Calculations on diffusion of the Al self-interstitial along the coincidence interface of IrAl(110) with O-terminated α-quartz SiO2(0001) (coincidence-site match of 10:6 surface cells, θ = 0°, SiO₂ strain 1.4%, -0.6%) with PBEsol (remark: the same calculation in r2SCAN missed its lab check; an idealized interface) yield a segregation energy relative to the same defect in bulk IrAl (negative = favourable) of -10.18 eV.